Calculated properties

the third transition state in the aqueous oxidation of the Si-As bond of Si(OH)3-AsH2 (a cluster model of arsenic-doped silicon) by H2O2, 3 further explicit waters, etchant at 1 mol/L, multistep oxidation; at this point: As-O forms, Si-As breaks, O-O breaks and H transfer; B3LYP-D4/C-PCM; Si(central)–As(leaving) bond length 2.519 Å; imaginary frequency (absolute value) 340 1/cm